1. single-silanol-terminated (101) surface of α-cristobalite SiO2 with a hydroxyl density of 4.9 nm⁻², etch step (*O)3Si(CH3) + OH(g) → (*O)3Si(CH2•) + H2O(g) (OH• taking H), cell area 1.63 nm²: HSE06-D3(BJ)//r2SCAN+rVV10 with a ωB97M-V cluster correction (remark: not checked against measurements) reactant adsorption energy (negative if bound) -0.45 eV, net energy change from isolated reactants to isolated products -0.63 eV, ΔE (separated reactants → adsorbed products) -1.25 eV, desorption energy E_des of the volatile product 0.62 eV